compound	symmetry	theory	computed band gap [eV]
LiTlThS3	Cmcm	DFT-HSE06	3.1
rhombohedral Ca2BiSnO6	R3, rhombohedral	DFT-r2SCAN	0.0
triclinic RbCuI2Br6	P-1, triclinic	DFT-HSE06	0.8
monoclinic C5H2Br2S3	P21/c, monoclinic	DFT-HSE06	3.8
triclinic ZnGa2Se3S	P1, triclinic	DFT-HSE06	2.7
triclinic C10H12N2NiO6S2	P-1, triclinic	DFT-HSE06	3.8
monoclinic BiAlS2	C2/c, monoclinic	DFT-HSE06	0.0
tetragonal Rb3CrCl7	P4/mbm, tetragonal	DFT-HSE06	0.8
monoclinic Na3Mg2MoO6	C2/m, monoclinic	DFT-HSE06	2.0
tetragonal Ca5Cu2Au	I4/mcm, tetragonal	DFT-r2SCAN	0.0
Li2SrThF8	I-4	DFT-HSE06	9.8
monoclinic Pu2C2Cl	C2/c, monoclinic	DFT-r2SCAN	0.0